DFT results

Ca-doped polar orthorhombic Hf$_{0.75}$Zr$_{0.25}$O$_2$ (Pca2₁) with Ca on 6.25% of cation sites and charge-compensating vacancies on 3.12% of O sites, stress-free, one quasi-random Hf23Zr7Ca2O62 cell by r²SCAN+rVV10 → average AIM (Bader) charge of Ca 1.58 e, average AIM (Bader) charge of Hf 2.72 e, average AIM (Bader) charge of Zr 2.68 e, average AIM (Bader) charge of O -1.36 e